Relaxed structures from a DFT study of Te on Ge's site at the 30° Shockley partial in Ge (Fd-3m)

They can include metastable forms and reference structures, such as a clean host or a free molecule. Learned potentials proposed many of the starting structures, and made any amorphous part.

The defect in the dipole's cell (Ge575Te), relaxed in r2SCAN:
576
Lattice="21.4749 -19.7064 0.976 20.3655 19.7064 -0.8394 0 0 16.0607" pbc="T T T"
Ge 12.515 9.425 -0.333
Ge 28.769 10.254 -0.282
Ge 17.224 6.144 -0.161
Ge 26.491 6.962 -0.189
Ge 26.47 9.412 -0.199
Ge 14.856 10.233 -0.214
Ge 14.884 12.702 -0.19
Ge 17.277 3.686 -0.091
Ge 24.242 3.686 -0.074
Ge 24.185 6.139 -0.134
Ge 19.545 6.958 -0.132
Ge 19.526 9.416 -0.148
Ge 21.845 10.234 -0.145
Ge 21.854 12.692 -0.116
Ge 17.224 13.514 -0.124
Ge 24.169 13.514 -0.144
Ge 24.207 15.97 -0.078
Ge 21.939 2.86 -0.049
Ge 17.287 15.975 -0.044
Ge 19.626 16.807 -0.023
Ge 19.741 -0.417 0.091
Ge 15.196 0.404 0.075
Ge 22.039 0.405 0.072
Ge 12.933 -0.43 0.154
Ge 12.969 -2.901 0.285
Ge 26.881 -2.857 0.272
Ge 29.334 -6.938 0.427
Ge 10.747 -6.303 0.456
Ge 31.674 -6.084 0.533
Ge 10.741 -3.897 0.457
Ge 31.674 -3.581 0.465
Ge 8.409 -7.022 0.582
Ge 6.143 -2.894 0.7
Ge 34.078 -2.891 0.862
Ge 6.206 -0.408 0.875
Te 32.236 0.618 0.874
Ge 3.95 0.429 0.974
Ge 41.299 -0.426 1.117
Ge 39.013 0.415 1.175
Ge 4.234 2.888 1.201
Ge 34.576 -0.475 1.275
Ge 6.603 3.689 1.28
Ge 6.649 6.156 1.368
Ge 34.619 3.769 1.465
Ge 34.588 6.214 1.524
Ge 32.271 3.156 1.647
Ge 8.997 6.942 1.58
Ge 11.346 10.274 1.645
Ge 13.711 6.137 1.749
Ge 29.95 7.015 1.673
Ge 29.94 9.453 1.699
Ge 9.6 -0.654 1.792
Ge 11.434 2.811 1.754
Ge 13.754 3.671 1.833
Ge 27.662 6.152 1.808
Ge 16.04 6.959 1.83
Ge 16.03 9.422 1.809
Ge 25.313 10.227 1.819
Ge 25.314 12.677 1.843
Ge 18.457 2.861 1.941
Ge 25.416 2.867 1.934
Ge 20.769 3.68 1.947
Ge 27.712 3.697 1.868
Ge 20.712 6.136 1.885
Ge 23.024 6.955 1.874
Ge 23.002 9.409 1.859
Ge 18.359 10.235 1.856
Ge 18.377 12.697 1.887
Ge 20.703 13.517 1.902
Ge 25.537 0.412 2.043
Ge 20.756 15.975 1.977
Ge 23.079 16.806 1.955
Ge 16.284 -0.421 2.135
Ge 23.241 -0.418 2.075
Ge 30.068 -0.403 2.081
Ge 11.748 0.383 2.133
Ge 18.582 0.407 2.095
Ge 18.767 -16.817 2.189
Ge 21.09 -15.985 2.169
Ge 21.139 -13.526 2.245
Ge 21.066 -3.691 2.211
Ge 16.42 -2.877 2.225
Ge 23.377 -2.872 2.22
Ge 16.533 -12.687 2.294
Ge 23.467 -12.705 2.262
Ge 16.525 -10.236 2.325
Ge 23.484 -10.242 2.295
Ge 18.837 -9.42 2.289
Ge 25.815 -9.425 2.345
Ge 18.811 -6.966 2.278
Ge 25.805 -6.958 2.325
Ge 14.172 -6.167 2.344
Ge 21.124 -6.147 2.269
Ge 14.128 -3.712 2.29
Ge 28.094 -3.655 2.326
Ge 28.137 -6.13 2.407
Ge 9.582 -3.011 2.431
Ge 30.446 -2.831 2.43
Ge 30.493 -10.276 2.513
Ge 11.895 -9.462 2.452
Ge 11.881 -7.023 2.476
Ge 32.841 -6.944 2.585
Ge 7.255 -6.217 2.609
Ge 7.278 -3.778 2.652
Ge 35.195 -6.176 2.787
Ge 7.58 0.376 2.799
Ge 35.245 -3.712 2.888
Ge 37.607 -2.896 2.947
Ge 2.837 -0.427 2.975
Ge 0.556 0.417 3.038
Ge 37.852 -0.431 3.168
Ge 7.802 2.824 3.27
Ge 35.586 0.419 3.359
Ge 35.683 2.898 3.463
Ge 10.176 6.082 3.625
Ge 33.431 6.998 3.56
Ge 10.172 3.585 3.686
Ge 31.109 6.227 3.657
Ge 12.51 6.94 3.727
Ge 12.514 9.425 3.683
Ge 28.786 10.239 3.733
Ge 31.124 3.794 3.758
Ge 26.503 6.964 3.825
Ge 26.477 9.416 3.814
Ge 14.852 10.239 3.805
Ge 14.875 12.711 3.837
Ge 14.948 2.854 3.885
Ge 28.865 2.882 3.881
Ge 17.27 3.678 3.926
Ge 24.253 3.683 3.94
Ge 17.217 6.139 3.855
Ge 24.197 6.138 3.879
Ge 19.54 6.955 3.883
Ge 19.525 9.414 3.865
Ge 21.845 10.234 3.869
Ge 21.861 12.693 3.896
Ge 17.214 13.519 3.896
Ge 24.179 13.514 3.868
Ge 24.228 15.973 3.931
Ge 21.949 2.86 3.964
Ge 17.269 15.981 3.981
Ge 19.607 16.808 3.998
Ge 19.787 -0.416 4.093
Ge 26.685 -0.406 4.075
Ge 15.072 0.401 4.122
Ge 22.083 0.406 4.075
Ge 28.981 0.432 4.137
Ge 22.222 -16.817 4.169
Ge 17.63 -15.983 4.222
Ge 24.561 -15.986 4.192
Ge 17.592 -3.698 4.233
Ge 24.563 -3.693 4.249
Ge 19.894 -2.872 4.207
Ge 12.766 -0.456 4.231
Ge 17.666 -13.525 4.289
Ge 24.62 -13.525 4.273
Ge 19.984 -12.704 4.262
Ge 26.96 -12.713 4.34
Ge 19.992 -10.245 4.294
Ge 15.365 -9.429 4.345
Ge 22.313 -9.426 4.299
Ge 15.343 -6.978 4.338
Ge 22.293 -6.968 4.285
Ge 17.648 -6.153 4.287
Ge 24.616 -6.152 4.316
Ge 12.971 -2.904 4.307
Ge 26.879 -2.856 4.297
Ge 13.066 -10.274 4.424
Ge 26.986 -10.243 4.367
Ge 29.333 -6.942 4.446
Ge 29.325 -9.427 4.49
Ge 10.7 -6.175 4.481
Ge 10.684 -3.712 4.488
Ge 31.693 -3.592 4.521
Ge 8.406 -7.021 4.599
Ge 31.67 -6.086 4.553
Ge 6.187 -2.925 4.705
Ge 6.403 -0.458 4.821
Ge 32.147 0.577 4.77
Ge 34.08 -2.836 4.881
Ge 4.103 0.408 4.938
Ge 41.222 -0.426 5.161
Ge 38.932 0.413 5.236
Ge 4.256 2.878 5.203
Ge 34.309 -0.392 5.29
Ge 6.617 3.681 5.275
Ge 6.657 6.151 5.372
Ge 34.548 3.76 5.492
Ge 34.579 6.197 5.549
Ge 9.002 6.942 5.59
Ge 32.291 2.861 5.667
Ge 29.965 6.984 5.712
Ge 29.948 9.429 5.72
Ge 11.346 10.273 5.661
Ge 11.404 2.793 5.783
Ge 13.7 6.125 5.768
Ge 27.663 6.151 5.827
Ge 16.033 6.949 5.845
Ge 16.027 9.415 5.822
Ge 25.312 10.223 5.832
Ge 13.736 3.653 5.853
Ge 27.708 3.7 5.889
Ge 20.714 6.136 5.896
Ge 23.026 6.953 5.884
Ge 23.001 9.407 5.871
Ge 18.358 10.231 5.869
Ge 18.38 12.693 5.897
Ge 25.309 12.672 5.862
Ge 20.707 13.516 5.911
Ge 18.461 2.861 5.952
Ge 25.415 2.863 5.956
Ge 20.772 3.68 5.957
Ge 20.764 15.975 5.981
Ge 23.089 16.808 5.959
Ge 16.32 -0.423 6.1
Ge 23.231 -0.42 6.108
Ge 30.318 -0.349 6.114
Ge 18.608 0.407 6.076
Ge 25.526 0.407 6.081
Ge 18.749 -16.819 6.215
Ge 21.076 -15.986 6.19
Ge 21.064 -3.693 6.228
Ge 16.424 -2.879 6.231
Ge 23.376 -2.874 6.235
Ge 21.131 -13.527 6.263
Ge 16.521 -12.694 6.312
Ge 23.457 -12.704 6.28
Ge 16.522 -10.242 6.343
Ge 23.478 -10.243 6.311
Ge 18.834 -9.423 6.307
Ge 18.809 -6.968 6.297
Ge 25.8 -6.965 6.341
Ge 21.122 -6.149 6.286
Ge 14.133 -3.718 6.31
Ge 28.097 -3.67 6.341
Ge 11.575 0.357 6.255
Ge 11.897 -9.472 6.436
Ge 25.808 -9.429 6.362
Ge 11.886 -7.034 6.437
Ge 14.177 -6.172 6.351
Ge 28.129 -6.138 6.421
Ge 30.417 -2.798 6.44
Ge 30.493 -10.278 6.527
Ge 32.838 -6.947 6.601
Ge 7.248 -6.223 6.629
Ge 9.55 -3.001 6.579
Ge 7.256 -3.787 6.7
Ge 35.182 -6.152 6.811
Ge 35.225 -3.68 6.902
Ge 2.898 -0.423 6.927
Ge 7.399 0.415 6.919
Ge 37.588 -2.885 6.973
Ge 0.609 0.416 7
Ge 37.74 -0.417 7.234
Ge 9.533 -0.648 7.253
Ge 35.434 0.438 7.345
Ge 7.767 2.848 7.302
Ge 35.656 2.904 7.471
Ge 10.167 6.087 7.644
Ge 33.423 7.008 7.578
Ge 10.155 3.593 7.707
Ge 31.156 3.702 7.7
Ge 31.13 6.158 7.697
Ge 12.506 6.94 7.744
Ge 12.515 9.424 7.696
Ge 28.776 10.24 7.735
Ge 26.494 6.961 7.839
Ge 26.472 9.41 7.828
Ge 14.854 10.236 7.816
Ge 14.882 12.707 7.838
Ge 14.963 2.853 7.896
Ge 28.868 2.886 7.898
Ge 17.278 3.685 7.937
Ge 17.224 6.143 7.868
Ge 24.188 6.137 7.893
Ge 19.545 6.957 7.895
Ge 19.527 9.415 7.879
Ge 21.846 10.233 7.882
Ge 21.855 12.691 7.911
Ge 17.222 13.516 7.905
Ge 24.17 13.512 7.882
Ge 24.209 15.969 7.948
Ge 29.012 0.433 8.029
Ge 21.94 2.859 7.979
Ge 24.243 3.683 7.952
Ge 17.286 15.977 7.981
Ge 19.626 16.807 8.006
Ge 19.744 -0.418 8.116
Ge 26.723 -0.415 8.092
Ge 15.196 0.404 8.103
Ge 22.043 0.403 8.093
Ge 22.234 -16.818 8.174
Ge 17.611 -15.986 8.245
Ge 24.573 -15.989 8.195
Ge 17.584 -3.695 8.249
Ge 19.887 -2.873 8.222
Ge 12.933 -0.431 8.182
Ge 17.659 -13.528 8.306
Ge 24.625 -13.528 8.28
Ge 19.977 -12.706 8.279
Ge 26.966 -12.723 8.35
Ge 19.991 -10.247 8.31
Ge 22.311 -9.427 8.315
Ge 22.294 -6.968 8.301
Ge 17.638 -6.151 8.303
Ge 24.616 -6.152 8.331
Ge 24.561 -3.693 8.264
Ge 12.969 -2.903 8.314
Ge 26.88 -2.867 8.306
Ge 13.048 -10.251 8.444
Ge 26.986 -10.251 8.38
Ge 15.358 -9.432 8.362
Ge 15.332 -6.981 8.357
Ge 29.323 -9.433 8.505
Ge 29.326 -6.949 8.46
Ge 10.748 -6.306 8.485
Ge 10.741 -3.899 8.485
Ge 31.663 -3.603 8.511
Ge 8.412 -7.032 8.604
Ge 31.663 -6.095 8.569
Ge 6.144 -2.892 8.725
Ge 34.035 -2.829 8.908
Ge 6.21 -0.407 8.897
Ge 3.957 0.43 8.994
Ge 41.3 -0.427 9.138
Ge 39.015 0.414 9.191
Ge 4.236 2.888 9.228
Ge 6.605 3.688 9.309
Ge 34.251 -0.378 9.373
Ge 6.649 6.156 9.398
Ge 34.559 3.763 9.519
Ge 34.581 6.202 9.563
Ge 8.997 6.942 9.611
Ge 29.949 7.018 9.694
Ge 29.939 9.454 9.722
Ge 11.348 10.269 9.676
Ge 9.6 -0.654 9.82
Ge 11.434 2.811 9.783
Ge 32.252 2.999 9.754
Ge 13.712 6.136 9.778
Ge 27.66 6.158 9.839
Ge 16.032 9.419 9.835
Ge 25.313 10.227 9.845
Ge 13.754 3.671 9.863
Ge 27.701 3.706 9.898
Ge 20.711 6.136 9.913
Ge 16.041 6.956 9.858
Ge 23.024 6.955 9.899
Ge 23.002 9.409 9.886
Ge 18.361 10.233 9.883
Ge 18.381 12.694 9.911
Ge 25.314 12.677 9.87
Ge 20.707 13.514 9.929
Ge 18.456 2.861 9.969
Ge 25.41 2.868 9.964
Ge 20.768 3.68 9.974
Ge 20.763 15.973 10
Ge 23.084 16.805 9.981
Ge 23.227 -0.419 10.103
Ge 30.079 -0.392 10.09
Ge 18.582 0.407 10.121
Ge 25.516 0.411 10.065
Ge 18.768 -16.819 10.217
Ge 21.089 -15.986 10.198
Ge 21.062 -3.693 10.242
Ge 23.372 -2.873 10.248
Ge 16.284 -0.421 10.163
Ge 11.748 0.383 10.162
Ge 21.138 -13.528 10.273
Ge 16.522 -12.69 10.33
Ge 23.464 -12.708 10.292
Ge 23.479 -10.247 10.325
Ge 18.834 -9.421 10.32
Ge 18.81 -6.967 10.308
Ge 21.122 -6.149 10.299
Ge 14.128 -3.712 10.32
Ge 16.42 -2.877 10.255
Ge 16.523 -10.24 10.358
Ge 25.809 -9.432 10.375
Ge 25.796 -6.969 10.356
Ge 14.172 -6.166 10.373
Ge 28.124 -6.146 10.439
Ge 28.081 -3.68 10.358
Ge 30.402 -2.82 10.443
Ge 32.235 0.646 10.409
Ge 30.493 -10.278 10.543
Ge 11.893 -9.461 10.482
Ge 11.881 -7.022 10.506
Ge 9.583 -3.011 10.459
Ge 32.844 -6.952 10.609
Ge 7.255 -6.216 10.629
Ge 7.277 -3.778 10.677
Ge 35.193 -6.165 10.812
Ge 7.579 0.375 10.828
Ge 35.241 -3.696 10.891
Ge 37.612 -2.898 10.972
Ge 2.856 -0.429 10.995
Ge 0.582 0.417 11.047
Ge 37.893 -0.438 11.189
Ge 35.631 0.396 11.294
Ge 7.802 2.823 11.299
Ge 35.699 2.881 11.469
Ge 33.426 7.01 11.59
Ge 10.173 3.584 11.716
Ge 31.095 3.888 11.721
Ge 10.176 6.081 11.655
Ge 31.086 6.296 11.71
Ge 12.517 9.422 11.713
Ge 28.778 10.257 11.75
Ge 12.511 6.938 11.758
Ge 26.474 9.423 11.844
Ge 14.856 10.235 11.83
Ge 14.949 2.854 11.916
Ge 28.863 2.893 11.901
Ge 17.218 6.138 11.885
Ge 24.191 6.142 11.907
Ge 19.541 6.955 11.913
Ge 26.496 6.972 11.851
Ge 19.526 9.414 11.895
Ge 21.846 10.234 11.898
Ge 14.882 12.704 11.852
Ge 21.862 12.693 11.926
Ge 17.223 13.51 11.921
Ge 24.181 13.514 11.897
Ge 28.885 0.421 12.05
Ge 21.943 2.863 11.994
Ge 17.271 3.678 11.956
Ge 24.245 3.687 11.966
Ge 17.284 15.97 11.996
Ge 24.229 15.973 11.961
Ge 19.62 16.804 12.022
Ge 19.778 -0.415 12.123
Ge 26.622 -0.414 12.115
Ge 22.069 0.408 12.101
Ge 22.23 -16.816 12.193
Ge 17.636 -15.982 12.249
Ge 24.567 -15.985 12.221
Ge 19.892 -2.871 12.237
Ge 15.073 0.402 12.152
Ge 17.671 -13.524 12.317
Ge 24.623 -13.524 12.302
Ge 19.986 -12.703 12.291
Ge 19.993 -10.244 12.323
Ge 22.312 -9.427 12.329
Ge 22.29 -6.969 12.316
Ge 17.648 -6.151 12.317
Ge 24.612 -6.154 12.346
Ge 17.591 -3.697 12.263
Ge 24.553 -3.696 12.28
Ge 12.971 -2.902 12.336
Ge 26.867 -2.861 12.321
Ge 12.766 -0.455 12.261
Ge 26.962 -12.713 12.37
Ge 26.986 -10.243 12.397
Ge 15.365 -9.423 12.375
Ge 15.343 -6.973 12.369
Ge 13.066 -10.265 12.457
Ge 29.326 -9.429 12.521
Ge 29.333 -6.946 12.474
Ge 10.699 -6.171 12.51
Ge 10.683 -3.709 12.518
Ge 31.686 -3.599 12.514
Ge 8.401 -7.008 12.623
Ge 31.673 -6.093 12.575
Ge 6.189 -2.927 12.734
Ge 34.08 -2.858 12.901
Ge 6.404 -0.459 12.852
Ge 4.104 0.407 12.969
Ge 32.292 0.643 12.984
Ge 41.276 -0.431 13.172
Ge 39.01 0.417 13.221
Ge 4.258 2.878 13.233
Ge 34.443 -0.423 13.279
Ge 6.619 3.68 13.306
Ge 6.659 6.151 13.403
Ge 34.587 3.775 13.497
Ge 32.286 3.007 13.633
Ge 34.592 6.212 13.571
Ge 9.004 6.941 13.621
Ge 29.928 7.058 13.731
Ge 11.348 10.273 13.691
Ge 11.404 2.793 13.814
Ge 13.701 6.124 13.799
Ge 29.931 9.484 13.751
Ge 13.737 3.653 13.884
Ge 27.698 3.707 13.904
Ge 20.713 6.138 13.928
Ge 27.652 6.163 13.855
Ge 16.034 6.949 13.876
Ge 23.025 6.955 13.915
Ge 16.029 9.414 13.851
Ge 23 9.409 13.903
Ge 18.36 10.23 13.9
Ge 25.311 10.225 13.865
Ge 18.383 12.692 13.928
Ge 25.308 12.674 13.895
Ge 20.709 13.515 13.943
Ge 30.228 -0.357 13.98
Ge 18.46 2.863 13.984
Ge 25.405 2.872 13.984
Ge 20.77 3.682 13.99
Ge 20.766 15.974 14.013
Ge 23.091 16.808 13.99
Ge 16.319 -0.421 14.132
Ge 23.202 -0.419 14.14
Ge 18.607 0.409 14.109
Ge 25.485 0.416 14.107
Ge 18.771 -16.816 14.232
Ge 21.092 -15.981 14.217
Ge 21.139 -13.523 14.29
Ge 16.532 -12.683 14.338
Ge 23.464 -12.699 14.309
Ge 23.483 -10.238 14.341
Ge 18.838 -9.418 14.336
Ge 18.81 -6.964 14.328
Ge 21.122 -6.148 14.317
Ge 14.133 -3.713 14.341
Ge 21.061 -3.692 14.259
Ge 16.424 -2.877 14.262
Ge 23.37 -2.872 14.266
Ge 11.574 0.356 14.286
Ge 16.527 -10.233 14.372
Ge 25.814 -9.423 14.392
Ge 25.805 -6.957 14.37
Ge 14.177 -6.166 14.381
Ge 28.137 -6.128 14.449
Ge 28.096 -3.656 14.366
Ge 30.429 -2.793 14.433
Ge 11.894 -9.46 14.466
Ge 11.886 -7.025 14.468
Ge 30.495 -10.277 14.557
Ge 32.843 -6.946 14.624
Ge 9.55 -3 14.61
Ge 7.247 -6.221 14.661
Ge 7.255 -3.786 14.732
Ge 35.196 -6.173 14.83
Ge 35.252 -3.707 14.907
Ge 37.615 -2.899 14.99
Ge 2.902 -0.423 14.964
Ge 0.615 0.416 15.036
Ge 7.395 0.413 14.954
Ge 37.869 -0.435 15.208
Ge 9.53 -0.648 15.287
Ge 35.603 0.421 15.298
Ge 7.766 2.847 15.334
Ge 35.687 2.896 15.47
Ge 33.429 7.021 15.598
Ge 10.154 3.592 15.738
Ge 31.119 3.812 15.671
Ge 10.167 6.086 15.675
Ge 31.108 6.248 15.693
Ge 12.505 6.94 15.775
Ge 14.963 2.853 15.928
Ge 28.865 2.895 15.909
Ge 28.995 0.431 16.005
Ge 26.697 -0.409 16.098
Ge 22.238 -16.817 16.205
Ge 24.576 -15.988 16.227
Ge 17.635 -15.982 16.263
Ge 17.668 -13.523 16.33
Ge 24.628 -13.525 16.311
Ge 19.986 -12.702 16.308
Ge 19.995 -10.244 16.339
Ge 22.315 -9.424 16.345
Ge 22.296 -6.965 16.331
Ge 17.639 -6.148 16.334
Ge 17.584 -3.693 16.28
Ge 24.561 -3.69 16.294
Ge 19.886 -2.871 16.255
Ge 26.969 -12.719 16.381
Ge 26.99 -10.245 16.41
Ge 15.362 -9.424 16.39
Ge 15.334 -6.974 16.387
Ge 24.619 -6.148 16.361
Ge 13.052 -10.24 16.471
Ge 29.328 -9.426 16.535
